Simulation summary

When WMo3N4 in Cmm2 is calculated with PBEsol, the elastic Debye temperature is 625.9 K.